Computed values

the gas-phase reaction AsCl2(OiPr) → AsCl2 + OiPr was studied in PBE0-D3(BJ), where its As-O internuclear distance to the outgoing ligand in the undissociated reactant equals 1.736 Å, its cumulative Wiberg-Mayer bond order of the leaving ligand to the remaining fragment equals 0.92, its relaxed force constant (1/compliance constant) of the scissile bond equals 402 N/m, its Bader fragment charge of the leaving ligand before dissociation equals -0.54 e and its vertical bond dissociation energy, electronic energy only equals 325 kJ mol⁻¹.
the gas-phase reaction AsCl2(OtBu) → AsCl2 + OtBu was studied in PBE0-D3(BJ), where its As-O internuclear distance to the outgoing ligand in the undissociated reactant equals 1.729 Å, its cumulative Wiberg-Mayer bond order of the leaving ligand to the remaining fragment equals 0.93, its relaxed force constant (1/compliance constant) of the scissile bond equals 399 N/m, its Bader fragment charge of the leaving ligand before dissociation equals -0.54 e and its vertical bond dissociation energy, electronic energy only equals 312 kJ mol⁻¹.